Calculated properties

When a P atom occupying a Si lattice site in beta-Si3N4 is calculated with HSE06, the distance from the P atom to its nearest neighbour, N (charge +1) is 1.65 Å, the displacement of the P atom from the lattice site (charge +1) is 0.01 Å, the distance from the P atom to its nearest neighbour, N (charge -1) is 1.72 Å, the displacement of the P atom from the lattice site (charge -1) is 1.40 Å, the distance from the P atom to its nearest neighbour, N (charge -3) is 1.78 Å and the displacement of the P atom from the lattice site (charge -3) is 1.80 Å.
We ran rev-vdW-DF2//r2SCAN+rVV10 on the reaction AlMe2(OiPr) → AlMe(OiPr)* + Me* (AlMe2(OiPr) = isopropoxodimethylaluminium) at a full inhibitor layer of acetic acid (bound by AcOH → C2H3O2* + ½ H2; 7.4 per nm²), less one molecule per cell, on W(110) (clean surface) (simulation cell cross-section 1.48 nm²) (remark: not checked against measurements; from a constrained structure, not a true saddle; the inhibitors move aside, over an unknown barrier) and found that its transition-state energy (relative to the separated reactants) is 1.42 eV, its activation barrier (from the adsorbed state) is 1.80 eV and its shift of the transition-state energy by the inhibitor (inhibited less uninhibited surface, each at its best site) is 3.98 eV.
We ran transition-state theory on optB88-vdW//r2SCAN+rVV10 on the reaction [C4H9O3P]H* + Hf(NMe2)4 → [C4H9O3P]Hf(NMe2)3* + HNMe2 (Hf(NMe2)4 = tetrakis(dimethylamido)hafnium) at a full inhibitor layer of butylphosphonic acid (bound by BuPO3H2 + OH* → PC4H10O3* + H2O; 5.6 per nm²), less one molecule per cell, on Cu2O(100) with a bridging OH density of 5.6 nm⁻², as a model of the native oxide on Cu (cell footprint 1.43 nm², gas pressure set to 10 Pa) (remark: not checked against measurements; a higher saddle may lie on the way; a surface atom is drawn up, over an unknown barrier; from a constrained structure, not a true saddle; includes a rearrangement of the surface; its electronic state is in doubt; other bonds change too; the reference layer relaxed to a lower form; the top may be a constrained point on the way into the layer; with estimated vibrations) and found that its log10 of the reverse rate constant in s⁻¹ (250 °C) is -8.2.
When gaseous c-C4H6F2 (name: 1,1-difluorocyclobutane) is calculated with binary-encounter-Bethe (BEB) theory on Hartree-Fock orbitals with an ωB97M-V threshold (remark: not checked against measurements), the electron energy at the peak of the ionization cross section is 92 eV.
When cubic AlNi in Pm-3m ([100] tensile test at a constant confining pressure of 8 GPa, other stresses relaxed, stress and strain measured from the hydrostatically compressed state) is calculated with PBEsol, the true tensile stress (at 15% tensile strain) is 10.1 GPa, the true tensile stress (at 17.5% tensile strain) is 11.5 GPa, the true tensile stress (at 20% tensile strain) is 12.7 GPa, the true tensile stress (at 22.5% tensile strain) is 14.0 GPa, the true tensile stress (at 25% tensile strain) is 16.2 GPa and the true tensile stress (at 27.5% tensile strain) is 18.8 GPa.
We ran r2SCAN+rVV10 on a gain peak (mostly the O-H stretch of hydrogen-bonded OH bonded to Si; the lower in wavenumber of 2 such) in the infrared difference spectrum (after less before, reacting groups only, field normal to the surface, 20 cm-1 line width) of the step O-H* + Hf(OMe)4 → O-Hf(OMe)3* + MeOH on α-cristobalite SiO2(101) with 4.9 single silanols per nm² (1.6 nm² cell) (remark: not checked against measurements; the product may have lower forms) and found that its infrared intensity gained (per cell, as that of one line of the same height) is 150 km/mol.
When a Ga atom (neighbours O at 1.90, 1.92, 1.94, 1.95 and 2.02 Å; H at 2.07 Å; nearest metal Ga at 2.90 Å; 2.07 Å from the defect) at interstitial H (charge 0; as H on metal; nearest metals Ga at 2.1 Å, Ga at 2.1 Å, Ga at 2.6 Å, Ga at 3.0 Å and Ga at 3.1 Å) in amorphous In-Ga oxide (In:Ga = 1:5) is calculated with LAK on r2SCAN geometries (remark: a learned potential made the glass; the isotropic part lacks core polarization; this form is never the stable one in HSE06), the isotropic ⁶⁹Ga hyperfine coupling is -129 MHz, the principal ⁶⁹Ga hyperfine value (smallest in size) is -114 MHz, the principal ⁶⁹Ga hyperfine value (middle in size) is -136 MHz and the principal ⁶⁹Ga hyperfine value (largest in size) is -138 MHz.
When SiMe3(NMe2) adsorbed on AlN(0001), with NH2 on three in four of the top Al atoms and NH3 on the rest (coverage 1.00 per nm², intact) is calculated with RPBE-D3//r2SCAN+rVV10 (remark: not checked against measurements; the slab has an unscreened polarization field), the adsorption energy (negative if bound) is -0.63 eV.
We ran TASK on r2SCAN geometries on Sb-substituted Si3Ge (P-4m2, 2.08% of Ge atoms replaced, dopant density 2.5×10²⁰ cm⁻³) (ordered alloy supercell, periodic charge-neutral doping, pristine r2SCAN lattice constants, SOC not included) (remark: the same calculation in HSE06 missed its lab check) and found that its calculated change in the band gap (undoped host with as many electrons in jellium) is -0.010 eV.
When the reaction Ir(MeCp)(chd)* → Ir(cyclo[CH2CHCHCHCHCH])(MeCp)* + H* on Ir(111) (chd: 1,3-cyclohexadiene) is calculated with RPBE//rev-vdW-DF2 (remark: the reactant is unbound in this method, so this means little), the activation barrier from the adsorbed reactant is 0.03 eV.
We ran transition-state theory on rev-vdW-DF2//r2SCAN+rVV10 on the reaction MoO2Cl2 → MoO2Cl* + Cl* at a full inhibitor layer of pyrrole (bound by pyrrole → C4H4N* + ½ H2; 4.6 per nm²) on bare Mo(110) (1.54 nm² cell, gas at 10 Pa) (remark: not checked against measurements; from a constrained structure, not a true saddle; other bonds change too; the adsorbed precursor is ionized, so this holds only at about one per cell; the inhibitors move aside, over an unknown barrier; the product can fall back, so it assumes a further step that takes 1 s; the top may be a constrained point on the way into the layer; with estimated vibrations) and found that its log10 of the net rate per site in s⁻¹, ignoring competing reactions (250 °C) is -3.9, its log10 of the net rate per site in s⁻¹, ignoring competing reactions (400 °C) is -6.2 and its log10 of the net rate per site in s⁻¹, ignoring competing reactions (550 °C) is -7.6.
We ran ωB97M-V/SMD//B3LYP-D4 on Si-Si bond cleavage in SiH2(OH)-SiH2OH (a cluster model of silicon) by HF2⁻ in aqueous solution (3 extra explicit H2O, [etchant] = 1 M, associative pathway) (remark: this method missed its lab check; in ωB97M-V/SMD it lies below a neighboring minimum, so is no barrier from that side) and found that its Gibbs energy of the third transition state relative to the separated reactants (2 H transfers, 25 °C) is 50.3 kJ/mol.
When gaseous GaMe3⁻ (doublet, anion of: trimethylgallium (TMGa)) is calculated with ωB97X-D3(BJ) (remark: the ion is at best metastable), the zero-point energy is 2.852 eV.
We ran LAK on r2SCAN geometries on an In atom (bonded to 5 O; 3.34 Å from the defect) at an O vacancy holding one H (charge -1; as H on metal; the missing O was bonded to 4 In; nearest metals In at 1.7 Å, In at 1.9 Å, In at 2.2 Å, In at 3.1 Å and In at 3.7 Å) in amorphous indium gallium zinc oxide with an atomic ratio of In:Ga:Zn = 10:1:1 (remark: such values missed their lab check, which had only other elements; a learned potential made the glass; it may ionize in a larger cell; metals trap two of the electrons, and in HSE06 such forms are almost never as stable as charge +1) and found that its quadrupole coupling C_Q of ¹¹⁵In is -210 MHz.
When the reaction Si-CH3 + H2 → Si-H + CH4 of one molecule with one Si-CH3 bond in porous organosilicate glass (SiCOH) with two methyl groups to three Si (modelled as Si27C18O45H54) (at one 1.84 Å bond picked as typical, with the attacked Si bonded to 3 O and 1 C, and the leaving C to 3 H and 1 Si at angles of 111°, 111° and 112° to the bond) is calculated with r2SCAN+rVV10 (remark: this method missed its lab check on reaction energies; the glass is a bond-switching model), the reaction energy (from the free gas and the empty glass, with the by-product removed to the gas, negative if favourable) is -0.03 eV.
When an O atom (bonded to 2 Ga and 1 Zn; 3.28 Å from the defect) at an O vacancy (charge +2; the missing O was bonded to 3 Ga; nearest metals Ga at 2.3 Å, Ga at 2.3 Å, Ga at 2.6 Å, Ga at 2.8 Å and Ga at 3.5 Å) in amorphous Ga-Zn oxide (Ga:Zn = 5:1) is calculated with r2SCAN (remark: not checked against measurements; a learned potential made the glass; without the cell's charged background, about 0.2 eV higher per unit of positive charge; with the core hole its sign may differ), the initial-state O 1s binding-energy shift (relative to its element's mean in the defect-free film) is -0.13 eV and the initial-state O 1s binding-energy shift (relative to the same atom without the defect) is 0.07 eV.